Simulation summary

[HSE06 on r2SCAN+rVV10 geometries] wurtzite GaN with Y on 33.3% of the cation sites, (0001) film at +2% biaxial strain, one quasi-random Ga32Y16N48 cell, lowest unconstrained path found for polarization reversal in 48 formula units: theoretical band-gap energy (at the transition state) = 2.55 eV
[HSE06 on r2SCAN+rVV10 geometries] 180° DW parallel to (11-20) in R3c LiTaO3, the Y wall, at -2% biaxial strain across the polar axis (remark: not checked against measurements): theoretical band-gap energy (of a single domain, on the supercell's k-mesh) = 5.51 eV, theoretical band-gap energy (with the walls, on the supercell's k-mesh) = 5.14 eV, upward shift of the valence band top from its single-domain position = 0.06 eV, conduction band edge relative to a single domain's = -0.31 eV